DFT results

transition-state theory on optB88-vdW//r2SCAN+rVV10 predicts that the reaction [C2H3O2]* + RuCp2 → C5H5* + [C2H3O2]Ru(C5H5)* (RuCp2 = bis(cyclopentadienyl)ruthenium) at a full inhibitor layer of acetic acid (bound by AcOH → C2H3O2* + ½ H2; 7.6 per nm²) on bare Ru(0001) surface (1.57 nm² cell, gas at 10 Pa) (remark: not checked against measurements; from a constrained structure, not a true saddle; the final products' energy is unknown; with estimated vibrations) has a log10 of the net rate per site in s⁻¹, ignoring competing reactions (150 °C) of -67.8, a log10 of the net rate per site in s⁻¹, ignoring competing reactions (250 °C) of -54.9 and a log10 of the net rate per site in s⁻¹, ignoring competing reactions (350 °C) of -46.1.
transition-state theory on rev-vdW-DF2//r2SCAN+rVV10 gives the reaction Mo(cht)(CO)3 → Mo(cht)(CO)2* + CO* (Mo(cht)(CO)3 = tricarbonyl(cycloheptatriene)molybdenum) at a full inhibitor layer of acetic acid (bound by AcOH → C2H3O2* + ½ H2; 7.4 per nm²) on bare W(110) surface (1.48 nm² cell, gas at 10 Pa) (remark: not checked against measurements; from a constrained structure, not a true saddle; the final products' energy is unknown; with estimated vibrations) a log10 of the net rate per site in s⁻¹, ignoring competing reactions (150 °C) of -77.3, a log10 of the net rate per site in s⁻¹, ignoring competing reactions (250 °C) of -63.4 and a log10 of the net rate per site in s⁻¹, ignoring competing reactions (350 °C) of -53.9.
transition-state theory on HSE06-D3(BJ)//r2SCAN+rVV10 gives the reaction N-H* + RuCp2 → N-Ru(C5H5)* + CpH (RuCp2 = bis(cyclopentadienyl)ruthenium) on β-Si3N4(0001) with 6.0 × 10¹⁴ cm⁻² OH and 6.0 × 10¹⁴ cm⁻² NH (1.50 nm² cell, gas at 10 Pa) (remark: r2SCAN+rVV10 missed its lab check on sticking probabilities; a higher saddle may lie on the way; a lower path may exist; a structure isn't fully relaxed; the slab has a lower form; with estimated vibrations) a log10 of the net rate per site in s⁻¹, ignoring competing reactions (150 °C) of -26.2, a log10 of the net rate per site in s⁻¹, ignoring competing reactions (250 °C) of -21.2, a log10 of the net rate per site in s⁻¹, ignoring competing reactions (350 °C) of -17.8 and a log10 of the net rate per site in s⁻¹, ignoring competing reactions (450 °C) of -15.4.
transition-state theory on rev-vdW-DF2//r2SCAN+rVV10 gives the reaction BuPO3H2 → O2P(OH)Bu* + H* (by O-H scission; BuPO3H2 = butylphosphonic acid) on a-HfO2 slab with 6.7 surface OH per nm² (1.19 nm² cell, gas at 10 Pa) (remark: this method missed its lab check on sticking probabilities; a lower path may exist; one patch of a glass that a learned potential made; the product can fall back, so it assumes a further step that takes 1 s; with estimated vibrations) a log10 of the net rate per site in s⁻¹, ignoring competing reactions (150 °C) of -1.1, a log10 of the net rate per site in s⁻¹, ignoring competing reactions (250 °C) of -1.1, a log10 of the net rate per site in s⁻¹, ignoring competing reactions (350 °C) of -2.3 and a log10 of the net rate per site in s⁻¹, ignoring competing reactions (450 °C) of -4.5.
transition-state theory on HSE06-D3(BJ)//r2SCAN+rVV10 gives the reaction OH* + PhCOOH → C7H5O2* + H2O (PhCOOH = benzoic acid) on methylated a-SiO2 (SiOCH model) with 2.8 Si-CH3 and 1.4 OH per nm² (1.45 nm² cell, gas at 10 Pa) (remark: r2SCAN+rVV10 missed its lab check on sticking probabilities; one patch of a glass that a learned potential made; the slab may have a lower form) a log10 of the net rate per site in s⁻¹, ignoring competing reactions (150 °C) of -4.5, a log10 of the net rate per site in s⁻¹, ignoring competing reactions (250 °C) of -3.9, a log10 of the net rate per site in s⁻¹, ignoring competing reactions (350 °C) of -3.5 and a log10 of the net rate per site in s⁻¹, ignoring competing reactions (450 °C) of -3.2.
transition-state theory on optB88-vdW//r2SCAN+rVV10 predicts that the reaction [C6H5N]H* + Mo(NMe2)4 → [C6H5N]Mo(NMe2)3* + HNMe2 (Mo(NMe2)4 = tetrakis(dimethylamido)molybdenum) at a full inhibitor layer of aniline (bound by aniline + OH* → C6H6N* + H2O; 4.5 per nm²) on a-Al2O3 slab with 7.2 surface OH per nm² (1.11 nm² cell, gas at 10 Pa) (remark: not checked against measurements; from a constrained structure, not a true saddle; one patch of a glass that a learned potential made; the final products' energy is unknown; the slab has a lower form; with estimated vibrations) has a log10 of the net rate per site in s⁻¹, ignoring competing reactions (150 °C) of -67.4, a log10 of the net rate per site in s⁻¹, ignoring competing reactions (250 °C) of -55.6 and a log10 of the net rate per site in s⁻¹, ignoring competing reactions (350 °C) of -47.5.
transition-state theory on rev-vdW-DF2//r2SCAN+rVV10 predicts that the reaction HfCp(NMe2)3 → C11H22HfN3* + H* (by C-H scission; HfCp(NMe2)3 = (cyclopentadienyl)tris(dimethylamido)hafnium) at a full inhibitor layer of butanethiol (bound by BuSH → C4H9S* + ½ H2; 6.1 per nm²), less one molecule per cell, on bare Cu(111) surface (1.48 nm² cell, gas at 10 Pa) (remark: not checked against measurements; a product has no bond to the surface, and might desorb; a surface atom is drawn up, over an unknown barrier; an unconfirmed saddle; assumes that the H is carried off; with estimated vibrations) has a log10 of the net rate per site in s⁻¹, ignoring competing reactions (150 °C) of -25.5, a log10 of the net rate per site in s⁻¹, ignoring competing reactions (250 °C) of -21.1 and a log10 of the net rate per site in s⁻¹, ignoring competing reactions (350 °C) of -18.1.
transition-state theory on r2SCAN+rVV10 predicts that the reaction Ru(tmm)(CO)3 → Ru(tmm)(CO)2* + CO* (Ru(tmm)(CO)3 = tricarbonyl(trimethylenemethane)ruthenium) at a full inhibitor layer of ethanol (bound by EtOH → C2H5O* + ½ H2; 4.2 per nm²) on bare Pt(111) (1.67 nm² cell, gas at 10 Pa) (remark: not checked against measurements; from a constrained structure, not a true saddle; the reference layer relaxed to a lower form; the top may be a constrained point on the way into the layer; with estimated vibrations) has a log10 of the net rate per site in s⁻¹, ignoring competing reactions (150 °C) of -16.1, a log10 of the net rate per site in s⁻¹, ignoring competing reactions (250 °C) of -13.4 and a log10 of the net rate per site in s⁻¹, ignoring competing reactions (350 °C) of -11.5.